Calculated properties

We ran Boltzmann equation in r²SCAN on pyrite-type zinc dioxide and found that its relative coherence contribution to the lattice thermal conductivity at 300 K (BTE, r2SCAN) is 3.50 %, its anisotropy factor κ_lat(max)/κ_lat(min) at T = 300 K from the BTE with the r2SCAN meta-GGA is 1.00, its 300 K lattice thermal conductivity (LTC) in the lowest-κ direction from r2SCAN Boltzmann transport calculations is 12.86 W/(m·K), its mean fractional phonon linewidth at T = 300 K from r²SCAN Boltzmann transport calculations is 2.35 % and its avg. lattice thermal conductivity (LTC) at 300 K with the r2SCAN meta-GGA is 12.9 W/(m·K). When BaPo (space group Fm-3m) is calculated with Boltzmann equation in r²SCAN, the relative coherence contribution to the lattice thermal conductivity at 300 K (BTE, r2SCAN) is 0.71 %, the anisotropy factor κ_lat(max)/κ_lat(min) at T = 300 K from the BTE with the r2SCAN meta-GGA is 1.00, the 300 K lattice thermal conductivity (LTC) in the lowest-κ direction from r2SCAN Boltzmann transport calculations is 5.59 W/(m·K), the mean fractional phonon linewidth at T = 300 K from r²SCAN Boltzmann transport calculations is 1.10 % and the isotropic average of the lattice thermal conductivity tensor at 300 K (Boltzmann transport, r2SCAN meta-GGA) is 5.59 W/(m·K). When chalcopyrite MgSnAs2 is calculated with Boltzmann equation in r²SCAN, the relative coherence contribution to the lattice thermal conductivity at 300 K (BTE, r2SCAN) is 1.00 %, the anisotropy factor κ_lat(max)/κ_lat(min) at T = 300 K from the BTE with the r2SCAN meta-GGA is 1.06, the 300 K lattice thermal conductivity (LTC) in the lowest-κ direction from r2SCAN Boltzmann transport calculations is 13.70 W/(m·K), the mean fractional phonon linewidth at T = 300 K from r²SCAN Boltzmann transport calculations is 0.70 % and the avg. lattice thermal conductivity (LTC) at 300 K with the r2SCAN meta-GGA is 14.0 W/(m·K). When cubic double perovskite Ba2ScTaO6 is calculated with Boltzmann equation in r²SCAN, the relative coherence contribution to the lattice thermal conductivity at 300 K (BTE, r2SCAN) is 4.89 %, the anisotropy factor κ_lat(max)/κ_lat(min) at T = 300 K from the BTE with the r2SCAN meta-GGA is 1.00, the 300 K lattice thermal conductivity (LTC) in the lowest-κ direction from r2SCAN Boltzmann transport calculations is 7.54 W/(m·K), the mean fractional phonon linewidth at T = 300 K from r²SCAN Boltzmann transport calculations is 1.78 % and the avg. lattice thermal conductivity (LTC) at 300 K with the r2SCAN meta-GGA is 7.54 W/(m·K).